crystal; space group; system; functional; remark; charge-state transition level (1+/0) referenced to the VBM [eV]; charge-state transition level (1+/0) under the CBM [eV]
4H-SiC; P6₃mc; Ir-for-Si substitution, Si_h site, net magnetic moment 0 μB when the charge is +1 and 1 μB when it is 0; HISS; this method missed its lab check; 2.01; 1.67